Within r2SCAN+rVV10, C4H12N2O9SU [C2/m] is found to have a mean Bader charge (N) of -0.08 e, a mean Bader charge (H) of 0.09 e, a mean Bader charge (U) of 3.11 e, a mean Bader charge (C) of 0.24 e, a mean Bader charge (O) of -1.00 e and a mean Bader charge (S) of 4.09 e.

FeNi4Pt [Cmmm] was studied in r2SCAN meta-GGA, where its absorption of a small sphere in water (400 to 700 nm) equals 12 μm²/μm³ and its absorption of a small sphere in water (700 to 1350 nm) equals 3.6 μm²/μm³.